Calculated properties

Si(111) whose top-layer Si atoms each carry one H, etch step H(g) → H (on the site's own Si), with the surface's Si-Si (the named bond) parted, which frees SiH2(OH)2 (the first reaction of H• near the Si-Si back bond of (*Si)SiH(OH)2), surface unit cell of 1.15 nm² | rev-vdW-DF2//r2SCAN+rVV10 (remark: r2SCAN+rVV10 missed its lab check on barriers; another bond may react more easily; semilocal DFT tends to lower or remove radicals' barriers) | activation energy from the adsorbed state 0.04 eV | ETS − E_separated reactants -0.01 eV | overall barrier height, max(Ej − Ei) for state j after state i 0.04 eV
Al(111) with 5.4 Cl per nm² on its terrace, etch step *AlCl2 + *Cl → AlCl3(g) (the Al is an adatom, and takes Cl from the terrace), 1.10 nm² cell | RPBE//r2SCAN+rVV10 (remark: not checked against measurements) | activation energy 0.14 eV | overall barrier height with desorption, max(Ej − Ei) for state j after state i 0.14 eV
amorphous SiO_x (x = 1.75) in a supercell of composition Si40O70, reaction Si-O + NH3 → Si-NH2 + H-O of one molecule with one Si-O bond, on average for 3 bonds taken as representative | PBE0-D3(BJ) on r2SCAN+rVV10 geometries (remark: barely checked against measurements; the glass is a bond-switching model; probably about 0.2 eV too low, to judge by coupled cluster on molecules; at some sites the attacked bond doesn't fully break; at some sites it includes the molecule's move from another atom, where it may react more easily) | energy barrier relative to the most stable pre-reaction complex at the bond 2.25 eV
bare W(110), reaction C2H3O2* + H2 → AcOH + H* at a full inhibitor layer of acetic acid (bound by AcOH → C2H3O2* + ½ H2; 7.4 per nm²), 1.48 nm² cell | rev-vdW-DF2//r2SCAN+rVV10 (remark: r2SCAN+rVV10 missed its lab check on layers' densities and losses) | activation barrier from the adsorbed state 1.71 eV | energy of the transition state with respect to the separated reactants 1.67 eV | largest on-path barrier, referenced to a local minimum along the path 1.61 eV | adsorbed-product state energy with respect to the isolated reactants 0.97 eV | ΔE_rxn (separated reactants → separated products) 1.60 eV | desorption energy E_des of the gas-phase product 0.62 eV
β-Si3N4(0001) surface with 6.0 NH2 groups and 6.0 NH groups per nm², etch step (*N)2(*NH)Si(OH) + H2O(g) → (*N)2Si(OH)2···*NH2 (H2O adding across the Si-N back bond (to *NH), with a neighbouring group of the surface as the proton's relay), 1.50 nm² supercell | RPBE//r2SCAN+rVV10 (remark: r2SCAN+rVV10 missed its lab check on barriers) | activation energy from the adsorbed state 2.45 eV | energy of the transition state with respect to the infinitely separated reactants 2.20 eV | back-reaction barrier 0.47 eV
(2×1) Si0.5Ge0.5(100) with one hydrogen atom chemisorbed on each atom of the surface dimers, etch step (*Si)GeH3 + *Si-H → *Si + *Si + GeH4(g) (GeH4 leaving, with a neighbour's H; once the site has reacted with 2 H2), at the Ge atom initially coordinated to three H at 1.53, 1.53 and 1.54 Å and one Si at 2.39 Å, breaking the 2.39 Å bond, 1.22 nm² supercell | rev-vdW-DF2//r2SCAN+rVV10 (remark: r2SCAN+rVV10 missed its lab check on barriers; one random arrangement of the alloy) | activation energy 2.01 eV
amorphous Al2O3 with 7.2 OH per 100 Å² of surface, reaction O-H* + CoCp(CO)2 → O-Co(CO)2* + CpH (CoCp(CO)2 = dicarbonyl(cyclopentadienyl)cobalt), 1.11 nm² surface unit cell | r2SCAN+rVV10 (remark: this method missed its lab check on barriers; includes a surface proton's move; one patch of a glass that a learned potential made; the slab has a lower form) | activation barrier from the adsorbed state 1.55 eV
bare Ru(0001), reaction ethanedithiol → C2H5S2* + H* (by C-H scission; ethanedithiol = 1,2-ethanedithiol), 1.01 nm² cell | RPBE//r2SCAN+rVV10 (remark: r2SCAN+rVV10 missed its lab check on barriers) | activation barrier from the adsorbed state 0.67 eV | energy of the transition state with respect to the separated reactants -0.36 eV
amorphous InGaZnO4 with 6.9×10¹⁴ OH/cm², reaction O-H* + Si(OEt)4 → O-Si(OEt)3* + EtOH (first ligand exchange), surface cell area 1.16 nm² | ωB97M-V//r2SCAN+rVV10 (remark: r2SCAN+rVV10 missed its lab check on barriers; a more strongly bound state lies off this path; one patch of a glass that a learned potential made) | activation energy from the adsorbed state 0.75 eV
α-quartz SiO2(0001) with 9.7 F per nm², etch step (*O)2SiF2 + ClF3(g) → (*O)SiF3 + *OClF2 (ClF3 breaking the Si-O back bond), surface unit cell of 1.44 nm² | RPBE//r2SCAN+rVV10 (remark: r2SCAN+rVV10 missed its lab check on barriers; a lower path may exist) | activation energy from the adsorbed state 2.19 eV | ETS − E_separated reactants 2.35 eV | overall barrier height, max(Ej − Ei) for state j after state i 2.35 eV
TiN(111) with θ(O) = 1 at the next N sites and θ(H) = 1/3 on top of the O, reaction O-H* + MoO2Br2 → O-MoO2Br* + HBr, 0.93 nm² surface unit cell | optB88-vdW//r2SCAN+rVV10 (remark: r2SCAN+rVV10 missed its lab check on barriers; crowded by its periodic images; the adsorbed molecule is an ion; the path was followed in a higher electronic state) | activation barrier from the adsorbed state 0.90 eV
H-covered 4H-SiC(0001), reaction AlCH3(g) + H* → AlH(CH3)* (insertion in a surface bond) at a surface Si atom, 0.98 nm² cell | ωB97M-V//r2SCAN+rVV10 with a CCSD(T) cluster correction (remark: not checked against measurements) | activation energy from the adsorbed state 0.70 eV | ETS − E(separated reactants) 0.46 eV | reverse barrier relative to an intermediate state 1.74 eV | overall kinetic barrier (largest cumulative energy climb between any state and a later one) 0.70 eV
pristine Cu(111) surface, reaction Mo(CO)6 → Mo(CO)5* + CO* (dissociative adsorption), surface cell area 0.88 nm² | r2SCAN+rVV10 (remark: this method missed its lab check on barriers; no saddle was found) | energy barrier measured from the start of the path 0.00 eV
GaN (0001) (otherwise H-covered, in-plane strain: −3.0%), reaction NH2* + H* → NH3(g) (recombinative desorption) at two neighbouring top atoms (Ga-NH2 and Ga-H), H on 3 of every 4 surface atoms, 0.99 nm² slab cell | RPBE//r2SCAN+rVV10 (remark: r2SCAN+rVV10 missed its lab check on barriers; the surface rearranged as it relaxed) | activation energy 1.52 eV | barrier for the back reaction of the adsorbed products 0.46 eV | overall kinetic barrier for reaction and desorption (largest cumulative climb between any state and a later one) 2.13 eV
amorphous HfO2 with 6.7 OH per 100 Å² of surface, reaction O-H* + GaMe3 → O-GaMe2* + CH4 (GaMe3 = trimethylgallium), 1.19 nm² surface unit cell | ωB97M-V//r2SCAN+rVV10 (remark: r2SCAN+rVV10 missed its lab check on barriers; one patch of a glass that a learned potential made) | activation barrier from the adsorbed state 0.75 eV | energy of the transition state with respect to the separated reactants -0.38 eV
bare anatase TiO2(101), etch step CCl4(g) → CCl3 (near the surface, with no covalent bond to it) + Cl (on 1 Ti), where the CCl3 is held as a cation (CCl4 breaking its C-Cl bond), surface unit cell of 1.16 nm² | RPBE//r2SCAN+rVV10 (remark: not checked against measurements; the saddle may be that of another motion) | activation energy from the adsorbed state 1.37 eV | ETS − E_separated reactants 1.74 eV | transition-state energy relative to the final state, ETS − EFS 0.22 eV | overall barrier height, max(Ej − Ei) for state j after state i 1.74 eV